Computed values

rev-vdW-DF2 predicts that an ordered monolayer of the carboxylic acid C13H26O2 (R-COOH → RCOO* + H*, R = dodecyl, H* on a surface anion) on bare monoclinic ZrO2(001) (2.48 molecules per nm², 2 per cell) (remark: not checked against measurements; the surface may rebuild to a lower form; includes a rearrangement of the surface) has an energy of reaction per attached molecule starting from the unfunctionalised substrate and the gas (negative if downhill) of -3.18 eV and a grafting energy per unit area from the vapour onto the ungrafted surface (negative = favourable) of -7.9 eV/nm².

BEEF-vdW on rev-vdW-DF2 geometries predicts that an ordered monolayer of the alcohol C12H26O (R-OH → RO* + ½ H2, R = dodecyl) on bare Rh(111) surface (coverage 5.36 molecules nm⁻², 1 per surface cell) (remark: not checked against measurements) has an energy of reaction per attached molecule starting from the unfunctionalised substrate and the gas (negative if downhill) of -0.72 eV and a substrate work function before coating of 5.36 eV.

BEEF-vdW on rev-vdW-DF2 geometries gives an ordered monolayer of the thiol C6HF5S (R-SH → RS* + H*, R = pentafluorophenyl, H* on a surface anion) on bare (10-10)-oriented AlN surface (coverage 3.24 molecules nm⁻², 2 per surface cell) (remark: not checked against measurements) an energy of reaction per attached molecule starting from the unfunctionalised substrate and the gas (negative if downhill) of -3.16 eV.

rev-vdW-DF2 gives an ordered monolayer of the carboxylic acid C7H6O2 (R-COOH → RCOO* + ½ H2, R = phenyl) on bare Re(0001) surface (coverage 5.08 molecules nm⁻², 2 per surface cell) (remark: not checked against measurements) an energy of reaction per attached molecule starting from the unfunctionalised substrate and the gas (negative if downhill) of -1.86 eV, a grafting energy per unit area from the vapour onto the ungrafted surface (negative = favourable) of -9.4 eV/nm² and a substrate work function before coating of 5.28 eV.